According to r2SCAN on PBEsol geometries, randomly located oxygen interstitial defects (O_i) in TiSi2 [#63] (12.1 per 100 lattice sites, begun on the site that a later DFT search found) has a rough share of the projected density of states at the Fermi level (on Ti) of 79 %, a rough share of the projected density of states at the Fermi level (on Si) of 18 % and a rough share of the projected density of states at the Fermi level (on O) of 3 %.
According to HISS, As on Al's site in wurtzite AlN [P63mc] (net spin 0 μB at charge 0 and 1 μB at charge -1) (remark: one charge is never the lowest (negative U); such values missed their lab check) has an emission width at 0 K (hole capture at charge -1) of 0.57 eV.
According to DD-PBE0 on HSE06 geometries, B on Ga's site next to Ga on As's site in zinc-blende GaAs [F-43m] (charge -1, spin 1/2, about Cs symmetry, nucleus: Ga with 4 As at 2.46 to 2.47 Å, 6.21 Å from the atom with the most spin, mean of 2 alike) (remark: the isotropic part lacks core polarization) has an isotropic ⁶⁹Ga hyperfine coupling a of 49.3 MHz and an axial ⁶⁹Ga hyperfine coupling b (A∥ = a + 2b) of 7.08 MHz.
According to BEEF-vdW on rev-vdW-DF2 geometries, an ordered monolayer of the silanetriol C18H40O3Si (O-H* + R-Si(OH)3 → O-Si(OH)2R* + H2O, R = octadecyl) on hydroxylated m-HfO2(-111) surface, 2.3 terminal OH groups and 2.3 bridging OH groups per nm² (4.58 molecules/nm², 2 per cell) (remark: this kind of calculation missed its lab check; such changes were mostly too negative; the silanes aren't cross-linked) has a change in work function on coating (the step in the vacuum level, with no band bending) of -0.02 eV.
At the r2SCAN+rVV10//rev-vdW-DF2 level, Hf(NH2)Br3(a) → HfBr3(a) + NH2(a), HfN(100), Hf/N termination (remark: the same calculation in rev-vdW-DF2 missed its lab check) shows an activation barrier from the adsorbed reactant of 1.57 eV.
At the GGA-PBEsol level, Cl randomly substituted for Al in Al3Sc [#221] (2.9 defects per 100 lattice sites, i.e. 4% of the Al sublattice) shows a shortest distance from Cl to the nearest Cl of 2.94 Å, a shortest distance from Cl to the nearest Sc of 2.58 Å, a shortest distance from Cl to the nearest Al of 2.37 Å, a shortest distance from Sc to the nearest Sc of 3.90 Å, a shortest distance from Sc to the nearest Al of 2.76 Å and a shortest distance from Al to the nearest Al of 2.70 Å.
According to HSE06 on r2SCAN geometries, a Zn atom (bonded to 4 O; 3.88 Å from the defect) at interstitial H (charge -1; as a hydroxyl; nearest metals Ga at 2.3 Å, Zn at 2.3 Å, Zn at 2.6 Å, Zn at 2.7 Å and Zn at 2.8 Å) in amorphous In-Ga-Zn oxide (In:Ga:Zn = 1:3:6) (remark: such values missed their lab check; a learned potential made the glass; metals trap two of the electrons, and in HSE06 such forms are almost never as stable as charge +1; the sign means little, as η is near 1) has a quadrupole coupling C_Q of ⁶⁷Zn of -21.2 MHz.
At the rev-vdW-DF2//r2SCAN+rVV10 level, the reaction Zr(CF3COO)3* + F* → Zr vacancy + ZrF(CF3COO)3(g) at a top Zr atom (originally bonded to 6 F; already out on the surface, 6.4 Å from its lattice site) on fluorinated m-ZrO2(-111) with 18.0 F/nm² (1.33 nm² supercell with the surface rebuilt) (remark: not checked against measurements; includes a rearrangement of the surface; the surface has many rebuilt forms, and lower ones may exist; the surface is metastable, as it has a lower form) shows a desorption energy of the etch product of 3.25 eV.